First-principles data

We ran GGA-PBEsol on Y3O4At in P4/mmm, #123 and found that its average volume per atom is 17.8 Å³/atom.

We ran r²SCAN on ScAgMgSe3 in Cm, #8 and found that its theoretical density is 4.207 g/cm3, its average distance from each atom to its closest neighbor is 2.565 Å, its length of lattice vector a is 13.99 Å, its unit-cell edge length b is 4.300 Å, its unit-cell parameter c is 6.007 Å and its angle β between the conventional lattice vectors a and c is 115.2 deg.

We ran HSE on ZnMgO2 in P3m1, #156 (-1.5% strain applied along the [11-20] axis) and found that its calculated bandgap energy is 3.49 eV. When Mg0.5Zn0.5O (alloy) is measured, the band gap is 4.5 eV (film, metastable solid solution).

When MoPtS4 in C2/m, #12 is calculated with r²SCAN+rVV10, the average volume per atom is 18.8 Å³/atom.

We ran r²SCAN+rVV10 on FeCuLuBaO5 in P4mm, #99 (remark: not the ground state) and found that its calculated bandgap energy is 0.00 eV.

We ran r²SCAN on Hg2ZnMgTe4 in I-42m, #121 and found that its average volume per atom is 33.2 Å³/atom.

When Co3V in P63/mmc, #194 is calculated with mBEEF, the mean density of states in a window of roughly ±0.4 eV centred on EF is 0.720 states/eV per atom.

When RbMnS2 in I-4m2 is calculated with GGA-PBEsol (remark: not the ground state), the total magnetic moment per atom is 1.00 μB/atom.